First-principles data

- reaction in water in which HO<sub>2</sub>⁻ oxidizes the Ge–Si bond of Ge(OSiH<sub>3</sub>)<sub>3</sub>-SiH<sub>3</sub> (a molecular model of SiGe underneath its native oxide), 3 more waters included explicitly, 1 mol dm⁻³ etchant, oxidation proceeds stepwise: ωB97M-V/SMD//B3LYP-D4 (remark: this method missed its lab check; another path, with a much lower barrier, may be taken instead; ωB97M-V's barriers for Ge and SiGe are far above those from measured etch rates) ΔE‡_elec(gas) contribution to ΔG‡ (25 °C) 87.7 kJ mol⁻¹, ΔΔG‡_solv (continuum model, 25 °C) -14.8 kJ mol⁻¹, zero-point component ΔE<sub>ZPE</sub> of the Gibbs activation energy at 25 °C -7.8 kJ mol⁻¹, thermal enthalpy part of the Gibbs energy barrier at 25 °C 0.7 kJ mol⁻¹, entropy correction (-TΔS) to the Gibbs activation energy at 25 °C -0.7 kJ mol⁻¹
- the aqueous cleavage of the Ge-Ge bond of Ge(GeH3)3-GeH3 (a cluster model of germanium) by water (helped by NH3), 3 further explicit waters, etchant at 1 mol/L, direct path with no adduct: ωB97M-V/SMD//B3LYP-D4 (remark: this method missed its lab check; ωB97M-V's barriers for Ge and SiGe are far above those from measured etch rates) ΔE‡_elec(gas) contribution to ΔG‡ (25 °C) 148.8 kJ mol⁻¹, ΔΔG‡_solv (continuum model, 25 °C) -40.9 kJ mol⁻¹, zero-point component ΔE<sub>ZPE</sub> of the Gibbs activation energy at 25 °C -8.6 kJ mol⁻¹, thermal enthalpy part of the Gibbs energy barrier at 25 °C -0.7 kJ mol⁻¹, entropy correction (-TΔS) to the Gibbs activation energy at 25 °C 54.3 kJ mol⁻¹
- the aqueous cleavage of the Mo-O bond of MoO2(OH)-OMoO2OH (a cluster model of MoO3) by OH⁻, 4 further explicit waters, etchant at 1 mol/L, hydrolysis: ωB97M-V/SMD//B3LYP-D4 (remark: this method missed its lab check; the metal has fewer neighbors than in many solids, so may react far more easily than its film; the metal may hold too few waters; ωB97M-V's barriers on metals are below measured ones; forms with a further bridge, which can be much lower, were left out) ΔE‡_elec(gas) contribution to ΔG‡ (25 °C) 46.4 kJ mol⁻¹, ΔΔG‡_solv (continuum model, 25 °C) -1.4 kJ mol⁻¹, zero-point component ΔE<sub>ZPE</sub> of the Gibbs activation energy at 25 °C -6.4 kJ mol⁻¹, thermal enthalpy part of the Gibbs energy barrier at 25 °C 1.2 kJ mol⁻¹, entropy correction (-TΔS) to the Gibbs activation energy at 25 °C -1.8 kJ mol⁻¹
- neutral Hf–O bond hydrolysis in Hf(OH)<sub>3</sub>–OHf(OH)<sub>3</sub> (HfO<sub>2</sub> cluster model) in water, hydrolytic cleavage in neat water with 6 additional explicit waters: ωB97M-V/SMD//B3LYP-D4 (remark: this method missed its lab check; the metal has fewer neighbors than in many solids, so may react far more easily than its film; the metal may hold too few waters; ωB97M-V's barriers on metals are below measured ones; forms with a further bridge, which can be much lower, were left out) ΔE‡_elec(gas) contribution to ΔG‡ (25 °C) 28.3 kJ mol⁻¹, ΔΔG‡_solv (continuum model, 25 °C) 19.2 kJ mol⁻¹, zero-point component ΔE<sub>ZPE</sub> of the Gibbs activation energy at 25 °C 1.0 kJ mol⁻¹, thermal enthalpy part of the Gibbs energy barrier at 25 °C -1.8 kJ mol⁻¹, entropy correction (-TΔS) to the Gibbs activation energy at 25 °C 2.9 kJ mol⁻¹
- reaction SiH(SiH<sub>3</sub>)<sub>2</sub>-SiH<sub>3</sub> + HF (Si-Si cleavage, aqueous, Si cluster model), plus 4 explicit H2O, etchant conc. 1 M, proceeding associatively: ωB97M-V/SMD//B3LYP-D4 (remark: this method missed its lab check) ΔE‡_elec(gas) contribution to ΔG‡ (25 °C) 118.2 kJ mol⁻¹, ΔΔG‡_solv (continuum model, 25 °C) -45.6 kJ mol⁻¹, zero-point component ΔE<sub>ZPE</sub> of the Gibbs activation energy at 25 °C -4.7 kJ mol⁻¹, thermal enthalpy part of the Gibbs energy barrier at 25 °C 2.4 kJ mol⁻¹, entropy correction (-TΔS) to the Gibbs activation energy at 25 °C 49.1 kJ mol⁻¹
- aqueous reaction Al(OH)<sub>2</sub>(H<sub>2</sub>O)-OSi(OH)<sub>3</sub> + HBr (Al–O cleavage, Al silicate cluster model), with 3 extra waters treated explicitly, 1 mol L⁻¹ preassembled etchant, metal first coordinates the incoming group: ωB97M-V/SMD//B3LYP-D4 (remark: this method missed its lab check; the metal has fewer neighbors than in many solids, so may react far more easily than its film; the metal may hold too few waters; ωB97M-V's barriers on metals are below measured ones; forms with a further bridge, which can be much lower, were left out) ΔE‡_elec(gas) contribution to ΔG‡ (25 °C) 29.2 kJ mol⁻¹, ΔΔG‡_solv (continuum model, 25 °C) 38.4 kJ mol⁻¹, zero-point component ΔE<sub>ZPE</sub> of the Gibbs activation energy at 25 °C -3.9 kJ mol⁻¹, thermal enthalpy part of the Gibbs energy barrier at 25 °C -3.2 kJ mol⁻¹, entropy correction (-TΔS) to the Gibbs activation energy at 25 °C 7.0 kJ mol⁻¹
- splitting of the B–O bond of BF<sub>2</sub>-OSi(OH)<sub>3</sub> (a molecular model of borosilicate glass) on reaction with H<sub>3</sub>PO<sub>4</sub> in water, plus 3 explicit H2O, etchant conc. 1 M, proceeding associatively: ωB97M-V/SMD//B3LYP-D4 (remark: this method missed its lab check; rough, as its top isn't a saddle) ΔE‡_elec(gas) contribution to ΔG‡ (25 °C) 24.3 kJ mol⁻¹, ΔΔG‡_solv (continuum model, 25 °C) 61.4 kJ mol⁻¹, zero-point component ΔE<sub>ZPE</sub> of the Gibbs activation energy at 25 °C -3.7 kJ mol⁻¹, thermal enthalpy part of the Gibbs energy barrier at 25 °C 1.0 kJ mol⁻¹, entropy correction (-TΔS) to the Gibbs activation energy at 25 °C -5.3 kJ mol⁻¹
- Si-C bond breaking by the HF/H<sub>3</sub>O⁺ pair in the water-solvated Si(OH)F<sub>2</sub>-CH<sub>3</sub> cluster model of a low-dielectric-constant organosilicate, extra explicit H2O: 3, etchant: 1 mol/L, preassociated, mechanism: associative: ωB97M-V/SMD//B3LYP-D4 (remark: this method missed its lab check) ΔE‡_elec(gas) contribution to ΔG‡ (25 °C) 89.5 kJ mol⁻¹, ΔΔG‡_solv (continuum model, 25 °C) -5.9 kJ mol⁻¹, zero-point component ΔE<sub>ZPE</sub> of the Gibbs activation energy at 25 °C 10.6 kJ mol⁻¹, thermal enthalpy part of the Gibbs energy barrier at 25 °C -1.4 kJ mol⁻¹, entropy correction (-TΔS) to the Gibbs activation energy at 25 °C 56.7 kJ mol⁻¹
- the aqueous cleavage of the Y-O bond of Y(OH)2(H2O)-OY(OH)2(H2O) (a cluster model of Y2O3) by acid hydrolysis with H3O⁺, 3 further explicit waters, etchant at 1 mol/L, hydrolysis: ωB97M-V/SMD//B3LYP-D4 (remark: this method missed its lab check; the metal has fewer neighbors than in many solids, so may react far more easily than its film; the metal may hold too few waters; ωB97M-V's barriers on metals are below measured ones; forms with a further bridge, which can be much lower, were left out) ΔE‡_elec(gas) contribution to ΔG‡ (25 °C) 72.3 kJ mol⁻¹, ΔΔG‡_solv (continuum model, 25 °C) -34.6 kJ mol⁻¹, zero-point component ΔE<sub>ZPE</sub> of the Gibbs activation energy at 25 °C 0.6 kJ mol⁻¹, thermal enthalpy part of the Gibbs energy barrier at 25 °C -6.0 kJ mol⁻¹, entropy correction (-TΔS) to the Gibbs activation energy at 25 °C 12.0 kJ mol⁻¹
- H<sub>3</sub>PO<sub>4</sub>-mediated Si–O bond scission in the SiO<sub>2</sub> model cluster Si(OH)<sub>2</sub>F-OSi(OH)<sub>3</sub> in water, plus 4 explicit H2O, etchant conc. 1 M, proceeding associatively: ωB97M-V/SMD//B3LYP-D4 (remark: this method missed its lab check) ΔE‡_elec(gas) contribution to ΔG‡ (25 °C) -59.4 kJ mol⁻¹, ΔΔG‡_solv (continuum model, 25 °C) 42.6 kJ mol⁻¹, zero-point component ΔE<sub>ZPE</sub> of the Gibbs activation energy at 25 °C 9.8 kJ mol⁻¹, thermal enthalpy part of the Gibbs energy barrier at 25 °C -8.9 kJ mol⁻¹, entropy correction (-TΔS) to the Gibbs activation energy at 25 °C 77.5 kJ mol⁻¹
- aqueous Si-O bond scission in Si(CH<sub>3</sub>)(OH)<sub>2</sub>-OSi(OH)<sub>3</sub> (low-k OSG cluster model) by 2 HF, extra explicit H2O: 3, etchant: 1 mol/L, preassociated, mechanism: associative: ωB97M-V/SMD//B3LYP-D4 (remark: this method missed its lab check) ΔE‡_elec(gas) contribution to ΔG‡ (25 °C) 10.5 kJ mol⁻¹, ΔΔG‡_solv (continuum model, 25 °C) -16.7 kJ mol⁻¹, zero-point component ΔE<sub>ZPE</sub> of the Gibbs activation energy at 25 °C 15.2 kJ mol⁻¹, thermal enthalpy part of the Gibbs energy barrier at 25 °C -2.6 kJ mol⁻¹, entropy correction (-TΔS) to the Gibbs activation energy at 25 °C 60.2 kJ mol⁻¹
- H<sub>3</sub>PO<sub>4</sub>-mediated Si–O bond scission in the SiO<sub>2</sub> model cluster Si(OH)<sub>3</sub>-OSiH<sub>3</sub> in water, no further explicit solvent waters, etchant at 1 M, associative pathway: ωB97M-V/SMD//B3LYP-D4 (remark: this method missed its lab check) ΔE‡_elec(gas) contribution to ΔG‡ (25 °C) -25.9 kJ mol⁻¹, ΔΔG‡_solv (continuum model, 25 °C) 44.8 kJ mol⁻¹, zero-point component ΔE<sub>ZPE</sub> of the Gibbs activation energy at 25 °C 4.1 kJ mol⁻¹, thermal enthalpy part of the Gibbs energy barrier at 25 °C -3.6 kJ mol⁻¹, entropy correction (-TΔS) to the Gibbs activation energy at 25 °C 59.1 kJ mol⁻¹
- reaction in which HO<sub>2</sub>⁻ in water oxidizes the silicon–silicon bond of the Si model cluster SiH<sub>2</sub>(SiH<sub>3</sub>)-SiH<sub>3</sub>, non-concerted oxidation, 1 mol dm⁻³ etchant, no further explicit water molecules: ωB97M-V/SMD//B3LYP-D4 (remark: this method missed its lab check; with so few waters the barrier may be far off) ΔE‡_elec(gas) contribution to ΔG‡ (25 °C) 23.5 kJ mol⁻¹, ΔΔG‡_solv (continuum model, 25 °C) 14.9 kJ mol⁻¹, zero-point component ΔE<sub>ZPE</sub> of the Gibbs activation energy at 25 °C -6.7 kJ mol⁻¹, thermal enthalpy part of the Gibbs energy barrier at 25 °C 0.7 kJ mol⁻¹, entropy correction (-TΔS) to the Gibbs activation energy at 25 °C -1.9 kJ mol⁻¹
- solution-phase oxidation of the Si-Si linkage of SiH<sub>3</sub>-SiH<sub>3</sub> (a molecular cluster representing silicon) by HO<sub>2</sub>⁻ in water, 2 more waters included explicitly, 1 mol dm⁻³ etchant, oxidation proceeds stepwise: ωB97M-V/SMD//B3LYP-D4 (remark: this method missed its lab check) ΔE‡_elec(gas) contribution to ΔG‡ (25 °C) -81.8 kJ mol⁻¹, ΔΔG‡_solv (continuum model, 25 °C) 82.8 kJ mol⁻¹, zero-point component ΔE<sub>ZPE</sub> of the Gibbs activation energy at 25 °C 7.1 kJ mol⁻¹, thermal enthalpy part of the Gibbs energy barrier at 25 °C -1.1 kJ mol⁻¹, entropy correction (-TΔS) to the Gibbs activation energy at 25 °C 50.3 kJ mol⁻¹
- Si-O cleavage by aqueous HO<sub>2</sub>⁻ (O-O bond preserved) in a Si(OH)F<sub>2</sub>-OSi(OH)<sub>3</sub> cluster representing SiO<sub>2</sub>, plus 3 explicit H2O, etchant conc. 1 M, proceeding associatively: ωB97M-V/SMD//B3LYP-D4 (remark: this method missed its lab check) ΔE‡_elec(gas) contribution to ΔG‡ (25 °C) 166.4 kJ mol⁻¹, ΔΔG‡_solv (continuum model, 25 °C) -83.4 kJ mol⁻¹, zero-point component ΔE<sub>ZPE</sub> of the Gibbs activation energy at 25 °C -12.0 kJ mol⁻¹, thermal enthalpy part of the Gibbs energy barrier at 25 °C -5.9 kJ mol⁻¹, entropy correction (-TΔS) to the Gibbs activation energy at 25 °C 13.7 kJ mol⁻¹
- aqueous-phase rupture of the Ge–O linkage in Ge(OH)<sub>3</sub>-OSiH<sub>3</sub>, a cluster mimicking the oxide on SiGe, by the HF<sub>2</sub>⁻ anion, plus 2 explicit H2O, etchant conc. 1 M, proceeding associatively: ωB97M-V/SMD//B3LYP-D4 (remark: this method missed its lab check) ΔE‡_elec(gas) contribution to ΔG‡ (25 °C) -82.8 kJ mol⁻¹, ΔΔG‡_solv (continuum model, 25 °C) 50.9 kJ mol⁻¹, zero-point component ΔE<sub>ZPE</sub> of the Gibbs activation energy at 25 °C 12.6 kJ mol⁻¹, thermal enthalpy part of the Gibbs energy barrier at 25 °C -0.9 kJ mol⁻¹, entropy correction (-TΔS) to the Gibbs activation energy at 25 °C 55.2 kJ mol⁻¹
- reaction of the HF<sub>2</sub>⁻ anion with GaCl<sub>2</sub>(H<sub>2</sub>O)–OGa(OH)<sub>2</sub>(H<sub>2</sub>O) (model compound for Ga<sub>2</sub>O<sub>3</sub>) that cleaves the Ga–O linkage in water, 3 additional explicit water molecules, 1 M etchant, pathway in which the metal first binds the incoming group: ωB97M-V/SMD//B3LYP-D4 (remark: this method missed its lab check; another path, with a much lower barrier, may be taken instead; the metal has fewer neighbors than in many solids, so may react far more easily than its film; the metal may hold too few waters; ωB97M-V's barriers on metals are below measured ones; forms with a further bridge, which can be much lower, were left out) ΔE‡_elec(gas) contribution to ΔG‡ (25 °C) 4.5 kJ mol⁻¹, ΔΔG‡_solv (continuum model, 25 °C) 19.4 kJ mol⁻¹, zero-point component ΔE<sub>ZPE</sub> of the Gibbs activation energy at 25 °C 1.4 kJ mol⁻¹, thermal enthalpy part of the Gibbs energy barrier at 25 °C -3.7 kJ mol⁻¹, entropy correction (-TΔS) to the Gibbs activation energy at 25 °C 7.9 kJ mol⁻¹
- HF-mediated Ta–O bond scission in the Ta<sub>2</sub>O<sub>5</sub> model cluster TaO(OH)<sub>2</sub>-OTaO(OH)<sub>2</sub> in water, 6 additional explicit water molecules, 1 M etchant, pathway in which the metal first binds the incoming group: ωB97M-V/SMD//B3LYP-D4 (remark: this method missed its lab check; the metal has fewer neighbors than in many solids, so may react far more easily than its film; the metal may hold too few waters; ωB97M-V's barriers on metals are below measured ones; forms with a further bridge, which can be much lower, were left out) ΔE‡_elec(gas) contribution to ΔG‡ (25 °C) 124.6 kJ mol⁻¹, ΔΔG‡_solv (continuum model, 25 °C) -58.1 kJ mol⁻¹, zero-point component ΔE<sub>ZPE</sub> of the Gibbs activation energy at 25 °C -0.5 kJ mol⁻¹, thermal enthalpy part of the Gibbs energy barrier at 25 °C -0.3 kJ mol⁻¹, entropy correction (-TΔS) to the Gibbs activation energy at 25 °C -3.1 kJ mol⁻¹
- H<sub>3</sub>PO<sub>4</sub>-mediated Ga–O bond scission in the Ga<sub>2</sub>O<sub>3</sub> model cluster Ga(OH)<sub>2</sub>(H<sub>2</sub>O)-OGa(OH)<sub>2</sub>(H<sub>2</sub>O) in water, 3 additional explicit water molecules, 1 M etchant, pathway in which the metal first binds the incoming group: ωB97M-V/SMD//B3LYP-D4 (remark: this method missed its lab check; the metal has fewer neighbors than in many solids, so may react far more easily than its film; the metal may hold too few waters; ωB97M-V's barriers on metals are below measured ones; forms with a further bridge, which can be much lower, were left out) ΔE‡_elec(gas) contribution to ΔG‡ (25 °C) 25.1 kJ mol⁻¹, ΔΔG‡_solv (continuum model, 25 °C) 9.5 kJ mol⁻¹, entropy correction (-TΔS) to the Gibbs activation energy at 25 °C 0.8 kJ mol⁻¹
- the aqueous oxidation of the Si-P bond of SiH2(OH)-PH2 (a cluster model of phosphorus-doped silicon) by H2O2 with HCl, 3 further explicit waters, etchant at 1 mol/L, its parts already together, multistep oxidation: ωB97M-V/SMD//B3LYP-D4 (remark: this method missed its lab check) ΔE‡_elec(gas) contribution to ΔG‡ (25 °C) 56.4 kJ mol⁻¹, ΔΔG‡_solv (continuum model, 25 °C) -9.3 kJ mol⁻¹, zero-point component ΔE<sub>ZPE</sub> of the Gibbs activation energy at 25 °C 1.5 kJ mol⁻¹, thermal enthalpy part of the Gibbs energy barrier at 25 °C 0.2 kJ mol⁻¹, entropy correction (-TΔS) to the Gibbs activation energy at 25 °C 49.9 kJ mol⁻¹
- neutral Si–N bond hydrolysis in SiF<sub>3</sub>–N(CH<sub>3</sub>)SiH<sub>3</sub> (SiCN cluster model) in water, in neat water with 3 additional explicit waters, associative route: ωB97M-V/SMD//B3LYP-D4 (remark: this method missed its lab check; ωB97M-V's Si-N barriers are far below those from measured etch rates) ΔE‡_elec(gas) contribution to ΔG‡ (25 °C) 101.5 kJ mol⁻¹, ΔΔG‡_solv (continuum model, 25 °C) -111.9 kJ mol⁻¹, zero-point component ΔE<sub>ZPE</sub> of the Gibbs activation energy at 25 °C 6.1 kJ mol⁻¹, thermal enthalpy part of the Gibbs energy barrier at 25 °C -1.1 kJ mol⁻¹, entropy correction (-TΔS) to the Gibbs activation energy at 25 °C 46.3 kJ mol⁻¹
- the aqueous cleavage of the Si-N bond of SiF3-N(CH3)SiH3 (a cluster model of SiCN) by OH⁻, 3 further explicit waters, etchant at 1 mol/L, associative path: ωB97M-V/SMD//B3LYP-D4 (remark: this method missed its lab check; ωB97M-V's Si-N barriers are far below those from measured etch rates) ΔE‡_elec(gas) contribution to ΔG‡ (25 °C) 80.8 kJ mol⁻¹, ΔΔG‡_solv (continuum model, 25 °C) -15.6 kJ mol⁻¹, zero-point component ΔE<sub>ZPE</sub> of the Gibbs activation energy at 25 °C -15.4 kJ mol⁻¹, thermal enthalpy part of the Gibbs energy barrier at 25 °C -1.0 kJ mol⁻¹, entropy correction (-TΔS) to the Gibbs activation energy at 25 °C 0.3 kJ mol⁻¹
- the aqueous cleavage of the Si-N bond of SiF3-N(SiH3)2 (a cluster model of silicon nitride) by F⁻, 2 further explicit waters, etchant at 1 mol/L, associative path: ωB97M-V/SMD//B3LYP-D4 (remark: this method missed its lab check; ωB97M-V's Si-N barriers are far below those from measured etch rates) ΔE‡_elec(gas) contribution to ΔG‡ (25 °C) 112.9 kJ mol⁻¹, ΔΔG‡_solv (continuum model, 25 °C) -52.4 kJ mol⁻¹, zero-point component ΔE<sub>ZPE</sub> of the Gibbs activation energy at 25 °C -12.8 kJ mol⁻¹, thermal enthalpy part of the Gibbs energy barrier at 25 °C -8.0 kJ mol⁻¹, entropy correction (-TΔS) to the Gibbs activation energy at 25 °C 19.5 kJ mol⁻¹
- the aqueous cleavage of the Ge-O bond of GeH(SiH3)2-OH (a cluster model of SiGe) by HCl, 3 further explicit waters, etchant at 1 mol/L, its parts already together, associative path: ωB97M-V/SMD//B3LYP-D4 (remark: this method missed its lab check) ΔE‡_elec(gas) contribution to ΔG‡ (25 °C) -46.1 kJ mol⁻¹, ΔΔG‡_solv (continuum model, 25 °C) 11.9 kJ mol⁻¹, zero-point component ΔE<sub>ZPE</sub> of the Gibbs activation energy at 25 °C -0.5 kJ mol⁻¹, thermal enthalpy part of the Gibbs energy barrier at 25 °C 1.4 kJ mol⁻¹, entropy correction (-TΔS) to the Gibbs activation energy at 25 °C 49.1 kJ mol⁻¹
- the aqueous cleavage of the Si-Si bond of SiH2-SiH2 in the ring SiH2(SiH2)5 (a cluster model of amorphous silicon) by F⁻, 3 further explicit waters, etchant at 1 mol/L, associative path: ωB97M-V/SMD//B3LYP-D4 (remark: this method missed its lab check) ΔE‡_elec(gas) contribution to ΔG‡ (25 °C) -50.0 kJ mol⁻¹, ΔΔG‡_solv (continuum model, 25 °C) 84.8 kJ mol⁻¹, zero-point component ΔE<sub>ZPE</sub> of the Gibbs activation energy at 25 °C -1.6 kJ mol⁻¹, thermal enthalpy part of the Gibbs energy barrier at 25 °C -2.5 kJ mol⁻¹, entropy correction (-TΔS) to the Gibbs activation energy at 25 °C 61.7 kJ mol⁻¹
- the aqueous cleavage of the Sc-O bond of Sc(OH)2(H2O)-OSi(OH)3 (a cluster model of a silicate of Sc) by water, 3 further explicit waters, in pure water, hydrolysis: ωB97M-V/SMD//B3LYP-D4 (remark: this method missed its lab check; the metal has fewer neighbors than in many solids, so may react far more easily than its film; the metal may hold too few waters; ωB97M-V's barriers on metals are below measured ones; forms with a further bridge, which can be much lower, were left out) ΔE‡_elec(gas) contribution to ΔG‡ (25 °C) -27.4 kJ mol⁻¹, ΔΔG‡_solv (continuum model, 25 °C) 74.7 kJ mol⁻¹, zero-point component ΔE<sub>ZPE</sub> of the Gibbs activation energy at 25 °C 0.1 kJ mol⁻¹, thermal enthalpy part of the Gibbs energy barrier at 25 °C -6.3 kJ mol⁻¹, entropy correction (-TΔS) to the Gibbs activation energy at 25 °C 14.0 kJ mol⁻¹
- aqueous cleavage of the Si-H bond of SiH-H on an edge of a ten-atom cage cut from silicon and capped with H, as on a (100) face (a cluster model of silicon) by F⁻ with NH4⁺, direct mechanism with no adduct intermediate, 3 additional explicit waters, preformed etchant complex at 1 mol/L: ωB97M-V/SMD//B3LYP-D4 (remark: this method missed its lab check; a lower path may exist) ΔE‡_elec(gas) contribution to ΔG‡ (25 °C) 31.0 kJ mol⁻¹, ΔΔG‡_solv (continuum model, 25 °C) 21.6 kJ mol⁻¹, zero-point component ΔE<sub>ZPE</sub> of the Gibbs activation energy at 25 °C -4.9 kJ mol⁻¹, thermal enthalpy part of the Gibbs energy barrier at 25 °C 4.1 kJ mol⁻¹, entropy correction (-TΔS) to the Gibbs activation energy at 25 °C 44.2 kJ mol⁻¹
- aqueous cleavage of the Sn-O bond of Sn(CH3)2(OH)-OSn(OH)2CH3 (a cluster model of a tin-oxo resist) by acid hydrolysis with H3O⁺, hydrolytic pathway, 1 M etchant, 3 added explicit waters: ωB97M-V/SMD//B3LYP-D4 (remark: this method missed its lab check; rough, as its top isn't a saddle; the metal has fewer neighbors than in many solids, so may react far more easily than its film; the metal may hold too few waters; ωB97M-V's barriers on metals are below measured ones; forms with a further bridge, which can be much lower, were left out) ΔE‡_elec(gas) contribution to ΔG‡ (25 °C) 69.8 kJ mol⁻¹, ΔΔG‡_solv (continuum model, 25 °C) -31.3 kJ mol⁻¹, zero-point component ΔE<sub>ZPE</sub> of the Gibbs activation energy at 25 °C -4.9 kJ mol⁻¹, thermal enthalpy part of the Gibbs energy barrier at 25 °C 0.7 kJ mol⁻¹, entropy correction (-TΔS) to the Gibbs activation energy at 25 °C -2.7 kJ mol⁻¹
- rupture of the Si–N linkage upon HF<sub>2</sub>⁻ attack on SiF<sub>3</sub>–NHSiH<sub>3</sub> (a molecular model of silicon nitride) in aqueous media, plus 6 explicit H2O, etchant conc. 1 M, proceeding associatively: ωB97M-V/SMD//B3LYP-D4 (remark: this method missed its lab check; rough, as its top isn't a saddle; ωB97M-V's Si-N barriers are far below those from measured etch rates) ΔE‡_elec(gas) contribution to ΔG‡ (25 °C) -7.4 kJ mol⁻¹, ΔΔG‡_solv (continuum model, 25 °C) -3.0 kJ mol⁻¹, zero-point component ΔE<sub>ZPE</sub> of the Gibbs activation energy at 25 °C 0.9 kJ mol⁻¹, thermal enthalpy part of the Gibbs energy barrier at 25 °C 7.2 kJ mol⁻¹, entropy correction (-TΔS) to the Gibbs activation energy at 25 °C 35.7 kJ mol⁻¹
- aqueous-phase H<sub>2</sub>O<sub>2</sub>/NH<sub>3</sub> oxidation of the Si–Si bond in a SiH(OH)<sub>2</sub>-SiH<sub>3</sub> cluster representing silicon, +3 explicit H2O, [preassociated etchant] = 1 M, stepwise oxidation: ωB97M-V/SMD//B3LYP-D4 (remark: this method missed its lab check) ΔE‡_elec(gas) contribution to ΔG‡ (25 °C) -10.2 kJ mol⁻¹, ΔΔG‡_solv (continuum model, 25 °C) -16.3 kJ mol⁻¹, zero-point component ΔE<sub>ZPE</sub> of the Gibbs activation energy at 25 °C 13.2 kJ mol⁻¹, thermal enthalpy part of the Gibbs energy barrier at 25 °C -4.2 kJ mol⁻¹, entropy correction (-TΔS) to the Gibbs activation energy at 25 °C 63.7 kJ mol⁻¹
- aqueous-phase reaction of H<sub>2</sub>O<sub>2</sub> with the aluminum silicate model cluster Al(OH)<sub>2</sub>(H<sub>2</sub>O)–OSi(OH)<sub>3</sub> that breaks the Al–O bond but preserves the O–O bond, 3 additional explicit water molecules, 1 M etchant, pathway in which the metal first binds the incoming group: ωB97M-V/SMD//B3LYP-D4 (remark: this method missed its lab check; the metal has fewer neighbors than in many solids, so may react far more easily than its film; the metal may hold too few waters; ωB97M-V's barriers on metals are below measured ones; forms with a further bridge, which can be much lower, were left out) ΔE‡_elec(gas) contribution to ΔG‡ (25 °C) 77.3 kJ mol⁻¹, ΔΔG‡_solv (continuum model, 25 °C) -24.9 kJ mol⁻¹, zero-point component ΔE<sub>ZPE</sub> of the Gibbs activation energy at 25 °C -3.9 kJ mol⁻¹, thermal enthalpy part of the Gibbs energy barrier at 25 °C 0.2 kJ mol⁻¹, entropy correction (-TΔS) to the Gibbs activation energy at 25 °C -0.9 kJ mol⁻¹